First-principles data

Within PET-MAD-S 1.6 (machine-learned potential), Zn2AgF5 [Cmcm] is found to have a GH of 20.03 GPa, an isotropic Young's modulus in the Voigt–Reuss–Hill (VRH) scheme of 54.78 GPa, a highest zone-center phonon frequency of the computed cell of 478.1 1/cm, a Voigt-Reuss-Hill Poisson ratio ν_VRH of 0.367, a polycrystalline longitudinal sound velocity of 4.207 km s⁻¹ and a transverse acoustic velocity vT in polycrystalline form of 1.927 km s⁻¹.
Ca-site Hf (next to 12 Al, 3 Ba and 1 Ca) in Al8Ca3Ba [#156] (1-in-9 replacement) was studied in PBEsol, where its substitutional energy equals 0.86 eV.
Within PBEsol, AlZn2AgAu4 [#166] is found to have a near-Fermi-level density of states (DOS, window half-width ≈ 0.4 eV) of 0.267 states/eV per atom.
A slab cut parallel to the (110) plane of B4CO4 (approximately 12 Å thick, indexed in the ordered unit cell, with S on the outermost O sites) was studied in HSE06, where its electron affinity equals 3.65 eV.
A slab cut parallel to the (101) plane of Sr2Sb2Te (film thickness ~12 Å, plane indexed on the ordered lattice) was studied in PBEsol, where its near-Fermi-level density of states (DOS, window half-width ≈ 0.2 eV) equals 0.116 states/eV per atom.
Within HSE06, a neutral W antisite on the Mo site in MoW2Ge2Si4 [#107] (36-atom simulation cell) is found to have a near-Fermi-level density of states (DOS, window half-width ≈ 0.4 eV) of 0.087 states/eV per atom.
A neutral Mn antisite on the W site in AlFeMnW [#216] (relative to the pure elements, supercell of 32 atoms) was studied in PBEsol, where its E_form equals 0.43 eV.
A neutral O interstitial defect in InAg5F8 [#82] (28-atom simulation cell) was studied in HSE06, where its theoretical largest Eg near the Fermi energy equals 1.337 eV, its theoretical HOMO-LUMO energy gap ΔEHL equals 1.337 eV, its total magnetization of the cell equals 2 μ_B and its maximum local spin moment equals 0.898 μ_B.
AlCoTaLi [#216] was studied in r2SCAN+rVV10, where its average volume per atom equals 12.8 Å³ per atom.
Within r2SCAN, InZnLa2(110) surface [#123] (13.3 Å thick film) is found to have a near-Fermi-level density of states (DOS, window half-width ≈ 0.2 eV) of 0.986 states/eV per atom.
Within WC, TiHfGe2Se8 [#82] (remark: doubtful: it includes the strain energy of another functional's geometry) is found to have a ΔE_mix vs. I41/a HfGeSe4 and I41/a TiGeSe4 of 3.223 meV per atom.
RhAgCu5Al [Pmm2] was studied in PET-OMAD-S (machine-learned potential), where its average volume per atom equals 12.6 Å³ per atom.
Within r2SCAN, Cr12Sn3Si [Fm-3] is found to have an average volume per atom of 12.9 Å³ per atom.
Within r2SCAN+SOC, a neutral native In interstitial in In2La6C [#225] (relative to the pure elements, supercell of 36 atoms) (remark: doubtful: it includes the strain energy of another functional's geometry) is found to have an E_form of 0.40 eV.
Within HSE06, the (010) surface of Ag2HgSiSe3Te [Cm] (12.5 Å film) is found to have a theoretical band-gap energy of 1.59 eV.
Within r2SCAN, Sr2AgSbO6 [I4/m] is found to have a theoretical band-gap energy of 0.98 eV.